## freestanding (101)-oriented HfO2 thin film 8 cation layers thick, cut from the ferroelectric orthorhombic Pca2_1 phase, polar axis [001], H2O-covered surfaces (5 H2O/36 Å² each)
LDA on r²SCAN+rVV10 geometries results
remark: not checked against measurements; some molecules are loosely bound and turn easily; sensitive to the arrangement of H
E_vac at the face with positive polarisation charge referenced to E_vac at the face with negative polarisation charge: -3.89 eV

## m-zirconia, Ba_Zr, charge -1, spin 1/2, about C1 symmetry, nucleus: Ba with 8 O at 2.39 to 3.28 Å, part of the defect, 4.45 Å from the atom with the most spin
DD-PBE0 on HSE06 geometries results
remark: this charge is never the stable one
C_Q(¹³⁷Ba): -114 MHz
site spin magnetisation (Voronoi-cell integration): 0.023 electrons

## bare w-ZnO(10-10), surface Zn atom (bonded to 3 O, and to O of the adsorbate; level with the adsorbate-free surface's top heavy atom) beside intact adsorbed MoO2Cl2, coverage 0.75 × 10¹⁴ cm⁻²
r²SCAN ΔSCF on r²SCAN+rVV10 geometries results
remark: its lab check passed, but had no case like this; partly dissociated, with a bond stretched by over 18%; at best metastable, as a reacted form is lower
Zn 2p3/2 binding energy shift relative to the substrate peak: 0.21 eV
Zn 2p3/2 CLS in the initial-state approximation, relative to the substrate peak: 0.22 eV
Zn 2p3/2 XPS shift due to final-state effects, measured from the substrate's own peak: -0.01 eV

## interstitial H in amorphous In-Ga-Mg oxide (In:Ga:Mg = 1:1:1), 154-atom sample no. 4
DD-PBE0 + transition-state theory with r²SCAN prefactors results
remark: a learned potential made the glass; the activation energy is too high, to judge by measurements on In-Ga-Zn oxides
log10 D_eff [cm²/s] (T = 100 °C, E_F = CBM, trapping at q = -1): -25.3
log10 D_eff [cm²/s] (T = 200 °C, E_F = CBM, trapping at q = -1): -20.1
log10 D_eff [cm²/s] (T = 300 °C, E_F = CBM, trapping at q = -1): -16.6
log10 D_eff [cm²/s] (T = 400 °C, E_F = CBM, trapping at q = -1): -14.2

## clean In0.5Ga0.5As(110) surface, O atom (bonded to Mo, and to Ga of the surface) of intact adsorbed MoO2Cl2, coverage 0.69 × 10¹⁴ cm⁻²
r²SCAN on r²SCAN+rVV10 geometries results
remark: the alloy is an ordered stand-in; less sure, as electrons probably drifted into a level that the hole pulls down
final-state Bader charge of O, including the core-hole charge: -0.67 e
Bader electrons gained by the adsorbate upon core-hole creation (overestimates the charge transfer): 0.55

## amorphous In-Ga-Zn-O (In:Ga:Zn = 5:1:6), O atom (bonded to 1 In, 1 Ga and 2 Zn; 2.89 Å from the defect) at an O vacancy holding one H (charge -1; as H on metal; the missing O was bonded to 1 In, 1 Ga and 2 Zn; nearest metals Ga at 1.5 Å, Zn at 1.9 Å, In at 2.0 Å, Zn at 2.7 Å and Zn at 2.8 Å)
HSE06 on r²SCAN geometries results
remark: such values missed their lab check; a learned potential made the glass; it may ionize in a larger cell; metals trap two of the electrons, and in HSE06 such forms are almost never as stable as charge +1
C_Q(¹⁷O): 4.49 MHz

## amorphous Ga-Zn oxide (Ga:Zn = 5:1), Ga atom (bonded to 6 O; 3.94 Å from the defect) at interstitial H (charge -1; as a hydroxyl; nearest metals Zn at 2.2 Å, Ga at 2.6 Å, Ga at 2.7 Å, Ga at 2.8 Å and Ga at 2.9 Å)
DFT (r2SCAN) results
remark: such values missed their lab check; a learned potential made the glass; metals trap two of the electrons; includes a lasting rearrangement of the glass
⁷¹Ga quadrupole coupling constant (C_Q): 21.2 MHz
EFG tensor asymmetry: 0.42

## amorphous In-Ga-Zn-O (In:Ga:Zn = 3:1:1), O atom (neighbours Ga at 1.93 Å (which has 5 O), Zn at 2.08 Å (5 O), In at 2.18 Å (6 O), In at 2.34 Å (6 O)), defect-free quenched configuration #7
LAK ΔSCF on r²SCAN geometries results
remark: not checked against measurements; a learned potential made the glass
ΔE_B(O 1s) with respect to the pristine-film O average: -0.62 eV

## amorphous indium-gallium oxide (1:5 In:Ga), Ga atom (bonded to 4 O and 1 H; to 4 O without the defect; 1.94 Å from the defect) at an O vacancy with one H 4.1 Å away (charge +1; as H on metal; the missing O was bonded to 3 Ga; the metals nearest to the vacant site are Ga at 2.2 Å, Ga at 2.6 Å, Ga at 2.9 Å, Ga at 3.1 Å and Ga at 3.1 Å)
DFT (r2SCAN) results
remark: not checked against measurements; a learned potential made the glass; without the cell's charged background, about 0.2 eV higher per unit of positive charge; with the core hole its sign may differ
initial-state chemical shift of the Ga 1s binding energy from its mean in the defect-free film: 0.28 eV
initial-state chemical shift of the Ga 1s XPS binding energy from the same atom's defect-free value: -0.11 eV

## polar orthorhombic (Pca21) Hf0.5Zr0.5O2 with Al on 3.12% of the cation sites and P on 3.12% of the cation sites, stress-free, one quasi-random Hf15Zr15AlPO64 cell
DFT (LDA) results
remark: not checked against measurements
mean electronic dielectric constant: 5.18

## amorphous In-Zn oxide (In:Zn = 1:3), In atom (neighbours O at 2.07, 2.10, 2.17 and 2.21 Å; H at 1.82 Å; nearest metal Zn at 3.13 Å; 1.82 Å from the defect) at an O vacancy holding two H (charge 0; as two H on metals; the missing O was bonded to 1 In and 3 Zn; nearest metals In at 2.0 Å, Zn at 2.1 Å, Zn at 2.1 Å, Zn at 2.3 Å and In at 3.3 Å)
DFT (r2SCAN) results
remark: not checked against measurements; a learned potential made the glass; with the core hole its sign may differ
initial-state chemical shift of the In 1s binding energy from its mean in the defect-free film: 0.06 eV
initial-state chemical shift of the In 1s XPS binding energy from the same atom's defect-free value: 0.60 eV

## solid Er2(OtBu)2(C5H5)4, molecular solid, space group: P21/c, formula units per primitive cell: 2
rev-vdW-DF2 results
ρ_calc: 1.986 g/cm³
unique-axis lattice constant: 15.596 Å
lowest optic mode frequency at the Brillouin-zone centre: 17 cm⁻¹

## amorphous In-Ga-Zn-O (In:Ga:Zn = 3:2:1), O atom (bonded to 2 In and 2 Ga; 2.44 Å from the defect) at interstitial H (charge -1; as H on metal; nearest metals Ga at 1.7 Å, Zn at 1.7 Å, Ga at 2.4 Å, In at 2.9 Å and In at 2.9 Å)
DFT (r2SCAN) results
remark: such values missed their lab check; a learned potential made the glass; usually not the lowest form at this charge; the sign means little, as η is near 1
C_Q(¹⁷O): 2.02 MHz
EFG tensor asymmetry: 0.95

## rock salt Al0.67Sc0.33N with Zn on 2.08% of the cation sites and Hf on 2.08% of the cation sites, stress-free, one quasi-random Al30Sc16HfZnN48 cell
r²SCAN+rVV10 results
remark: not checked against measurements
unit-cell edge length a: 4.232 Å

## 4H-silicon carbide, N_C–Al_Si, 4H, q = 0, Si site (4 × C at 1.88–1.89 Å) + C site (4 × Si at 1.88–1.90 Å)
DFT (r2SCAN) results
mean Bader charge per atom for 3 Si atoms lying 2.4 Å from the defect center: 2.79 e
mean Bader charge per atom for 3 C atoms lying 2.5 Å from the defect center: -2.78 e
mean Bader charge per atom for 4 C atoms lying 3.2 Å from the defect center: -2.73 e
mean Bader charge per atom for 2 C atoms lying 3.6 Å from the defect center: -2.74 e
mean Bader charge per atom for 2 C atoms lying 3.8 Å from the defect center: -2.74 e

## a shorted capacitor of polar (Pca21) Hf0.5Zr0.5O2 (001) between W(110) electrodes, 8 cation planes thick, ordered alloy, bcc W strained to fit the film, abrupt single-domain model, polarization counted from cubic fluorite, with Mg in place of all the outermost cations and 1 O removed for each outermost cation at its top interface, polarized away from the top interface
PBEsol on r²SCAN+rVV10 geometries results
remark: the same calculation in HSE06 missed its lab check; the film became distorted at an interface
electron Schottky barrier height with polarization pointing away from the interface: 2.39 eV
n-type SBH (polarization into the interface): 1.66 eV
hole Schottky barrier height with polarization pointing away from the interface: 1.68 eV
hole Schottky barrier height with polarization pointing toward the interface: 2.41 eV

## clean rutile SnO2(110), ordered monolayer of the phosphonic acid C11H25O4P (R-PO(OH)2 → RPO3H* + H*, R = 11-hydroxyundecyl, H* on a surface anion), 3.11 molecules per square nanometre, with 2 in the computational cell
rev-vdW-DF2 results
remark: this kind of calculation missed its lab check; sensitive to the slab's thickness; such changes were mostly too negative; a proton has passed between the heads, so the equation gives their average form
work function shift ΔΦ on coating (vacuum-level step, excluding band bending): -1.37 eV

## orthorhombic zirconium disilicide [Cmcm], F_i, most stable position, F coordination: 1 Si + 1 Zr
DFT (r2SCAN) results
shortest F-Si interatomic distance: 1.71 Å
shortest F-Zr interatomic distance: 2.18 Å
d(F–nearest ideal Si site): 1.14 Å

## interstitial O near the interface of SiO2 on the polar faces of 4H-SiC (model 3), 1.0 Å into the amorphous SiO2 from interface 1, the Si face, (0001), of 4H-SiC against SiO2, bonded to 2 Si at charge 0, bonded to 2 Si at charge -2, Fermi level at the VBM of 4H-SiC, against O2 molecules
hybrid DFT (HSE06) results
remark: one site in one model; the defect moves or rebonds away from this site; not checked against measurements
E_f (q = 0): -3.58 eV
E_f (q = -2): 3.73 eV

## sapphire (alumina), Rh_i, charge +2, spin 1/2, about Ci symmetry, nucleus: Rh with 6 O at 2.01 to 2.16 Å and 2 Al at 2.27 to 2.28 Å, part of the defect and with the most spin
hybrid DFT (HSE06) results
remark: transition-metal guests' couplings missed their lab check; the orbital term is left out, and may be large
rhodium-103 principal hyperfine constant smallest in magnitude: -7.18 MHz
middle-magnitude eigenvalue of the ¹⁰³Rh hyperfine tensor A: 64.6 MHz
¹⁰³Rh principal hyperfine coupling of largest magnitude: 71.2 MHz
core-polarisation contribution to A_iso(Rh-103): 15.5 MHz

## an extra Pd atom in amorphous Si3N4, charge +2, mean over cells' lowest sites
DFT (r2SCAN) results
remark: this method missed its lab check; a learned potential made the glass; the guest binds to a flaw of the glass in some cells
distance from Pd to its nearest neighbor: 1.99 Å

## reaction AlH3(N(CH3)3)* → AlH3* + N(CH3)3* on Al/Ni-terminated NiAl(110) precovered with 0.6 iPr-amd per nm², 1.64 nm² cell, iPr-amd: N,N'-diisopropylacetamidinate
rev-vdW-DF2 results
remark: this method missed its lab check on clean surfaces' barriers; only an estimate, as no saddle converged; the clean surface's cell may differ in width; the clean surface's value is doubtful
change in apparent activation energy relative to the clean surface, both measured from the gas phase: -0.12 eV

## reaction Hf(CH3O)(MeCp)2(NH3)* → Hf(CH3O)(MeCp)2(NH2)* + H* on Hf/N-terminated HfN(100)
RPBE//rev-vdW-DF2 results
reaction barrier measured from the adsorbed reactant: 0.50 eV

## hydroxylated anatase TiO2(001), with 4.7 terminal OH per nm², C atom (bonded to 3 H and N; one of 2 alike) of intact adsorbed HNMe2, coverage 0.78 per nm²
r²SCAN ΔSCF on r²SCAN+rVV10 geometries results
remark: not checked against measurements; the real surface's full reconstruction is left out; at best metastable, as a reacted form is lower
ΔE_B(C 1s) vs. C bonded to 3 H and N in gas-phase HNMe2: -0.18 eV
initial-state part of the C 1s shift (relative to C bonded to 3 H and N in gaseous HNMe2): 1.24 eV
final-state (screening) part of the C 1s shift (relative to C bonded to 3 H and N in gaseous HNMe2): -1.42 eV

## tetragonal germanium dioxide, Mn_Ge
hybrid DFT (HSE06) results
remark: this method missed its lab check on levels
ZPL (h⁺ capture at q = -1): 2.48 eV
structural relaxation energy after a defect of charge -1 captures a hole: 1.06 eV
⟨ħω⟩ (h⁺ capture, initial q = -1): 84 meV
lower-bound Huang-Rhys factor for capture of a hole by the defect with charge -1: 12.7
classical barrier ΔE_b for non-radiative hole capture in the -1 charge state: 0.47 eV
peak photon energy emitted if hole capture by the -1 charge state is radiative: 1.42 eV

## the reactant complex of the gas-phase ligand exchange RhCl3 + Al(N(CH3)2)3 → Rh(N(CH3)2)Cl2 + Al(N(CH3)2)2Cl, singlet
ωB97X-D3(BJ) results
remark: a ground state's spin is unsure
S − ΣS(free reactants) at 298 K, 1 bar: -233.1 J/(mol K)

## Au-doped Σ13 (431)[-111] symmetric tilt grain boundary in bcc Mo, solute concentration at the boundary of 1 atom/1.01 nm²
DFT (r2SCAN) results
remark: this method missed its lab check
minimum segregation energy over all sites, relative to a substitutional site in bulk Mo (negative if bound): -0.80 eV

## cluster of 5 Mn atoms on bare CoSi2(111) ending in Si-Co-Si, most stable isomer not lying flat on the surface
r²SCAN+rVV10 results
remark: the heaped form may be barely stable, or a saddle
shortest Mn-Mn distance in the cluster: 2.31 Å
distance to the nearest surface Si atom: 2.37 Å
cluster charge by Bader (QTAIM) partitioning: 1.73 e
net spin magnetisation of the cluster by Hirshfeld partitioning: 10.0 Bohr magnetons
adhesion energy from a single-point free-cluster reference at the supported geometry (positive if bound): 11.61 eV

## amorphous In-Ga-Zn-O (In:Ga:Zn = 2:1:3), Zn atom (bonded to 4 O; 3.94 Å from the defect) at an O vacancy (charge 0; the missing O was bonded to 3 In; nearest metals In at 1.9 Å, In at 2.0 Å, In at 2.6 Å, Ga at 2.7 Å and Ga at 3.2 Å)
LAK on r²SCAN geometries results
remark: such values missed their lab check; a learned potential made the glass
⁶⁷Zn quadrupolar coupling constant C_Q: 12.2 MHz

## a free-standing (101) film of 8 cation layers cut from polar orthorhombic (Pca21) Hf0.5Zr0.5O2, polar axis c, Hf and Zr in alternate planes, at +1.5% biaxial strain, with 1 × (OH⁻ added on the positive face and H⁺ added on the negative face) per 38 Å² cell
r²SCAN+rVV10 results
remark: not checked against measurements
cation-plane spacing d(1–2), numbered inwards from the face at the positive end of the polarisation: 1.381 Å
cation-plane spacing d(2–3), numbered inwards from the face at the positive end of the polarisation: 1.955 Å
cation-plane spacing d(3–4), numbered inwards from the face at the positive end of the polarisation: 1.750 Å
cation-plane spacing d(4–5), numbered inwards from the face at the positive end of the polarisation: 1.826 Å
cation-plane spacing d(5–6), numbered inwards from the face at the positive end of the polarisation: 1.756 Å
cation-plane spacing d(6–7), numbered inwards from the face at the positive end of the polarisation: 1.895 Å

## amorphous InGaZnO4 with 6.9 OH per nm², band of the bend of OH bonded to Ga (the higher in wavenumber of 2 such; one mode per cell) at the reacting site before the step O-HfCl3* + H2O → O-HfCl2(OH)* + HCl (earlier: HfCl4 binds at O-H and loses Cl as HCl), 1.2 nm² cell
r²SCAN+rVV10 results
remark: such values missed their lab check in r2SCAN+rVV10; one small patch, and a learned potential made the glass; other bonds also changed, which the equation doesn't show
harmonic frequency: 1007 cm⁻¹
harmonic wavenumber after deuteration (H → D): 741 cm⁻¹

## germanium [Fd-3m], ordered alloy with selenium at a site fraction x = 1/16 on the germanium sublattice, F-43m Ge15Se cell, zero net charge, (111)[11-2] shear deformation with all other strains free to relax
DFT (r2SCAN) results
remark: not checked against measurements; earlier instabilities weren't tested
relative change in ideal shear strength τ_max vs. the pure host: -24.2 %